{"compound": "Hf3Zr3RhSb2", "space_group": "P-62m", "method": "MS0", "average DOS within approximately ±0.2 eV of the Fermi level [states/eV per atom]": 0.679}
{"compound": "VGe2", "space_group": "I4/mmm, tetragonal", "method": "DFT-HSE06", "average DOS within approximately ±0.2 eV of the Fermi level [states/eV per atom]": 0.318, "average vF [10⁵ m/s]": 6.598}
{"compound": "Ni2YB2", "space_group": "Fddd, orthorhombic", "system": "-1% uniaxial strain along [001]", "method": "r²SCAN+SOC", "average DOS within approximately ±0.2 eV of the Fermi level [states/eV per atom]": 0.481}
{"compound": "β′-RuTa", "method": "SCAN", "average DOS within approximately ±0.2 eV of the Fermi level [states/eV per atom]": 0.893, "average vF [10⁵ m/s]": 5.325}
{"compound": "IrSi", "space_group": "P2_1/c, monoclinic", "method": "TASK", "average DOS within approximately ±0.2 eV of the Fermi level [states/eV per atom]": 0.080}
{"compound": "ReNbSTe3", "space_group": "P3m1, trigonal", "method": "r²SCAN+SOC", "average DOS within approximately ±0.2 eV of the Fermi level [states/eV per atom]": 0.863}
{"compound": "Ni2PtCoGe2", "space_group": "P4mm, tetragonal", "method": "DFT-r2SCAN", "remark": "doubtful: a missing or small moment may come from starting with too little spin, or none", "average DOS within approximately ±0.2 eV of the Fermi level [states/eV per atom]": 0.685}
{"compound": "MgMo3", "space_group": "Pm-3n, cubic", "system": "on the lattice of Mo3Zn", "method": "DFT-PBEsol", "average DOS within approximately ±0.2 eV of the Fermi level [states/eV per atom]": 0.779, "Hill-averaged shear modulus GH [GPa]": 105.9, "Hill-averaged Young's modulus [GPa]": 278.7, "stiffness matrix element C11 [GPa]": 461.0, "stiffness matrix element C12 [GPa]": 148.3, "stiffness matrix element C44 [GPa]": 81.20}
{"compound": "MoV2Ge2", "space_group": "P4/mbm, tetragonal", "method": "HSEsol", "average DOS within approximately ±0.2 eV of the Fermi level [states/eV per atom]": 0.525}
{"compound": "Ir2Nb3Hf3", "space_group": "Pmm2, orthorhombic", "method": "DFT-r2SCAN", "average DOS within approximately ±0.2 eV of the Fermi level [states/eV per atom]": 0.816, "Hill-averaged shear modulus GH [GPa]": 71.81, "Hill-averaged Young's modulus [GPa]": 191.7, "ν_VRH": 0.335, "vL (polycrystal) [km/s]": 4.577, "transverse acoustic velocity vT in polycrystalline form [km/s]": 2.280}
{"compound": "NbWMoS6", "space_group": "Cm", "system": "on the lattice of NbWMoSe6", "method": "rVV10", "average DOS within approximately ±0.2 eV of the Fermi level [states/eV per atom]": 0.285}
{"compound": "In2Cu2O2SSe", "space_group": "P4mm, tetragonal", "system": "on the lattice of Cu2Bi2O2SSe", "method": "HSE06+D3(BJ)", "average DOS within approximately ±0.2 eV of the Fermi level [states/eV per atom]": 0.120}
{"compound": "ZrTaSTe3", "space_group": "P3m1", "system": "-1.5% biaxial strain in the (0001) plane", "method": "rVV10", "average DOS within approximately ±0.2 eV of the Fermi level [states/eV per atom]": 0.671, "mean in-plane stress (negative in compression) [GPa]": -1.385}
{"compound": "Mg4HgTe5", "space_group": "R-3m", "system": "at 2 GPa", "method": "DFT-PBEsol", "average DOS within approximately ±0.2 eV of the Fermi level [states/eV per atom]": 0.226}
{"compound": "NiPt4Co2Fe", "space_group": "P2/m, monoclinic", "system": "+0.5% biaxial strain in the (100) plane", "method": "N12", "average DOS within approximately ±0.2 eV of the Fermi level [states/eV per atom]": 1.181, "spin polarization ratio near the Fermi energy [%]": -60.32, "largest on-site spin moment [μ_B]": 2.780}
{"compound": "LaAu4Al3", "space_group": "P4/mmm", "method": "BLYP", "average DOS within approximately ±0.2 eV of the Fermi level [states/eV per atom]": 0.540}
{"compound": "MgGe2", "space_group": "P4_2/mnm, tetragonal", "method": "r²SCAN+rVV10", "average DOS within approximately ±0.2 eV of the Fermi level [states/eV per atom]": 0.411}
{"compound": "ZnFe2RuC", "space_group": "P4/mmm, tetragonal", "method": "BLYP", "average DOS within approximately ±0.2 eV of the Fermi level [states/eV per atom]": 0.669, "spin polarization ratio near the Fermi energy [%]": -71.00, "largest on-site spin moment [μ_B]": 1.926}
{"compound": "CoVNaP2", "space_group": "I-4m2, tetragonal", "method": "DFT-PBEsol", "average DOS within approximately ±0.2 eV of the Fermi level [states/eV per atom]": 0.701, "spin polarization ratio near the Fermi energy [%]": -19.02, "largest on-site spin moment [μ_B]": 0.659, "magneto-crystalline anisotropy energy per atom (positive values indicate an easy axis) [meV per atom]": -0.011, "magnetocrystalline anisotropy energy density (positive for an easy axis) [MJ/m³]": -0.117, "orbital moment of the most magnetic element [μ_B]": 0.005}
{"compound": "VCu2Te3Se", "space_group": "Cm, monoclinic", "method": "rev-vdW-DF2", "average DOS within approximately ±0.2 eV of the Fermi level [states/eV per atom]": 0.634}
{"compound": "Ga2PdPt3Y2", "space_group": "P3m1, trigonal", "method": "DFT-HSE06", "average DOS within approximately ±0.2 eV of the Fermi level [states/eV per atom]": 0.398}
{"compound": "WNi7", "space_group": "P-6m2", "system": "-3% uniaxial strain along [1-100]", "method": "DFT-r2SCAN", "average DOS within approximately ±0.2 eV of the Fermi level [states/eV per atom]": 0.918, "E(ε) − E(0) [meV per atom]": 8.924, "uniaxial normal stress (compression negative) [GPa]": -8.493}
{"compound": "FeCoAs", "space_group": "P4/nmm, tetragonal", "method": "DFT (LDA)", "average DOS within approximately ±0.2 eV of the Fermi level [states/eV per atom]": 0.859, "spin polarization ratio near the Fermi energy [%]": -66.82, "largest on-site spin moment [μ_B]": 2.040}
{"compound": "Pt7Co", "space_group": "Fm-3m, cubic", "method": "HISS", "average DOS within approximately ±0.2 eV of the Fermi level [states/eV per atom]": 0.467, "spin polarization ratio near the Fermi energy [%]": -49.79, "largest on-site spin moment [μ_B]": 2.548}
{"compound": "V5Ge", "space_group": "Cmmm, orthorhombic", "method": "DFT (LDA)", "average DOS within approximately ±0.2 eV of the Fermi level [states/eV per atom]": 0.978}
{"compound": "PtRhCaSi2", "space_group": "I-4m2, tetragonal", "method": "DFT-r2SCAN", "average DOS within approximately ±0.2 eV of the Fermi level [states/eV per atom]": 0.442}
{"compound": "ScNbCo4", "space_group": "F-43m", "method": "TM", "average DOS within approximately ±0.2 eV of the Fermi level [states/eV per atom]": 1.292}
{"compound": "ZrHf2Zn3", "space_group": "P4/mmm", "system": "on the lattice of ZrTi2Zn3", "method": "TM", "average DOS within approximately ±0.2 eV of the Fermi level [states/eV per atom]": 0.203}
{"compound": "Mo8Ta", "space_group": "I4/mmm, tetragonal", "system": "at 3 GPa", "method": "DFT-PBEsol", "remark": "doubtful: the k-mesh, or the interpolation on it, may be too coarse", "average DOS within approximately ±0.2 eV of the Fermi level [states/eV per atom]": 0.551}
{"compound": "TiWMn", "space_group": "I4mm", "system": "+2% biaxial strain in the (110) plane, other dimensions held", "method": "DFT-PBEsol", "average DOS within approximately ±0.2 eV of the Fermi level [states/eV per atom]": 0.449, "average vF [10⁵ m/s]": 5.130, "E(ε) − E(0) [meV per atom]": 16.59, "mean in-plane stress (negative in compression) [GPa]": 9.480}
{"compound": "Bi2Sb2Se3Te3", "space_group": "Pm, monoclinic", "method": "DFT-PBEsol", "average DOS within approximately ±0.2 eV of the Fermi level [states/eV per atom]": 0.151}
{"compound": "2H-TaS2", "system": "+1% biaxial strain in the (0001) plane", "method": "DFT (LDA)", "average DOS within approximately ±0.2 eV of the Fermi level [states/eV per atom]": 0.801, "E(ε) − E(0) [meV per atom]": 2.995, "mean in-plane stress (negative in compression) [GPa]": 2.733}